Experiment gives YF3 (Pnma) a formation enthalpy of -1718.8 kJ/mol, or -4.4535 eV/atom (298 K). Within r2SCAN0, β-YF<sub>3</sub> is found to have a formation energy of -4.61 eV per atom.
hexagonal Hf<sub>3</sub>GaN<sub>2</sub> (P6<sub>3</sub>/mmc, No. 194) was studied in r2SCANh, where its formation energy equals -1.44 eV per atom.